Simulation summary

Formula; Symmetry; Case; Functional; Remark; Result
SiC2; P-3m1; (11-20) surface, 7.3 Å film; Tersoff (force field); -; surface formation energy 1.4 J m⁻²
Al2B2PN3; Fmm2, No. 42; -; r2SCAN+D3(BJ); doubtful; hole effective mass (harmonic mean over directions) 0.660 mₑ
PdTaNbS6; -; sheet; DFT (PBE); -; E_f -0.9 eV per atom
SnGeSi2O8; C2; -; SevenNet-l3i5 (machine-learned potential); -; bulk elastic modulus 14 GPa
platinum(IV) sulfide (PtS2); P-3m1, No. 164; freestanding sheet, 1 ML; r2SCAN meta-GGA; -; ionisation energy 6.6 eV
NiCoHfSi2; I-4m2, No. 119; (100) face, film 5.6 angstroms in thickness; DFT (PBE); -; "average nearest-neighbor distance 2.334 Å; z_max − z_min of the slab's atomic positions 4.204 Å; smallest interatomic separation 2.187 Å"
MgAl2Si2; P-3m1; (11-20) surface, 4.1 Å film; DFT-LDA; -; EA 4.4 eV
In2SrBaO5; Cc, No. 9; neutral V_In center (6-fold site), simulation box of 36 atoms; DFT (PBE); -; "mean outward relaxation of the nearest neighbours around the defect 0.207 Å; maximum change in position of a host atom 0.608 Å"